First-principles data

When SbTeSe4 [P2/m] is calculated with r²SCAN+rVV10, the mass density is 5.78 g/cm3, the energy relative to competing phases is 39 meV atom⁻¹, the crystal binding energy relative to isolated atoms is 2.76 eV/atom and the DOS at E$_F$ is 0.39 per eV per atom.
We ran r²SCAN+rVV10 on triclinic ZrHf$_7$O$_{16}$ [P1] and found that its mass density is 9.98 g/cm3, its energy relative to competing phases is 14 meV atom⁻¹ and its crystal binding energy relative to isolated atoms is 7.94 eV/atom.
We ran r²SCAN+rVV10 on monoclinic PdSO$_3$ [P2$_1$/m] and found that its mass density is 4.44 g/cm3, its energy relative to competing phases is 53 meV atom⁻¹ and its crystal binding energy relative to isolated atoms is 4.20 eV/atom.
We ran r2SCAN meta-GGA on orthorhombic Ti$_3$HfN$_2$ [Amm2] and found that its mass density is 7.42 g/cm3, its energy relative to competing phases is 29 meV atom⁻¹, its crystal binding energy relative to isolated atoms is 6.41 eV/atom and its DOS at E$_F$ is 0.45 per eV per atom.
When corundum-type Ta$_2$Mg$_4$O$_9$ is calculated with r2SCAN meta-GGA, the mass density is 6.20 g/cm3, the energy relative to competing phases is -24 meV atom⁻¹ and the crystal binding energy relative to isolated atoms is 6.32 eV/atom.
When monoclinic Ga$_2$Au$_2$Te$_3$Se [C2] is calculated with r²SCAN+rVV10, the mass density is 7.33 g/cm3, the energy relative to competing phases is 81 meV atom⁻¹ and the crystal binding energy relative to isolated atoms is 3.23 eV/atom.
We ran r²SCANh on monoclinic Sn$_7$CrO$_{16}$ [C2] and found that its mass density is 6.90 g/cm3 and its energy relative to competing phases is 44 meV atom⁻¹.
When cubic YB$_{12}$ [Fm-3m] is calculated with r2SCAN meta-GGA, the mass density is 3.46 g/cm3, the crystal binding energy relative to isolated atoms is 6.30 eV/atom and the DOS at E$_F$ is 0.074 per eV per atom. In experiments on YB12 (Fm-3m), the density is 3.442 g/cm³ (UB12 type, X-ray density).